1. gallium monoarsenide, substitutional iridium on the gallium site, charge +1, spin 1/2, about C3v symmetry, nucleus: As with 4 Ga at 2.45 to 2.46 Å, 6.14 Å from the atom with the most spin, mean of 3 alike: DD-PBE0 on HSE06 geometries (remark: sensitive to the k-mesh; the isotropic part lacks core polarization) Fermi contact hyperfine constant of ⁷⁵As 46.6 MHz, axial hyperfine interaction parameter b for ⁷⁵As (where A∥ = a + 2b) 5.38 MHz